DFT results

RuPtNi2Si8 (P-1) was studied in HSE12s, where its density of electronic states g(E) within roughly 0.4 eV on either side of the Fermi level equals 0.188 states/eV per atom.
Within TM, BaPtGa (P2₁3) is found to have a density of electronic states g(E) within roughly 0.4 eV on either side of the Fermi level of 0.622 states/eV per atom.